Simulation summary

Compound, Symmetry, Functional, ρ_calc [g/cc], E_compound − E_competing phases [meV/atom], Cohesive energy [eV per atom], Density of states at the Fermi energy [per eV per atom]
Sn6PtBa2, "P-3m1, trigonal", r²SCAN+rVV10, 7.70, 49, 4.10, 0.41